{"compound": "ordered In₀.₄Ga₀.₆P₀.₂As₀.₈", "space_group": "R3m, No. 160", "method": "HSE", "cell volume per atom [Å3/atom]": 24.6}
{"compound": "ordered Y₂Hf₀.₅Zr₀.₅N₃", "space_group": "C2/m, No. 12", "system": "(001) biaxial strain, ε = -2.4%", "method": "PET-MAD-S 1.6 (machine-learned potential)", "strain energy [meV per atom]": 19.72, "average of the two in-plane principal stresses (tension taken as positive) [GPa]": -10.01}
{"compound": "ScInPbI6", "space_group": "P312", "method": "PET-OMat-S (machine-learned potential)", "cell volume per atom [Å3/atom]": 45.9}
{"compound": "Mg3Se2Te", "space_group": "Imm2", "method": "HSE", "theoretical electronic band gap [eV]": 2.91}